Calculated properties

Q: What does HSE06 at r2SCAN's lattice give for the Al_Zn–V_Zn complex in zincblende zinc(II) sulfide (space group No. 216) (charge -1, Cs symmetry) (remark: the defect has a further local mode, which wasn't calculated)?
A: The mean bond length d_Al–S from the defect Al to its 4 nearest S atoms (64-atom host supercell, 1×1×1 k-mesh) is 2.267 Å.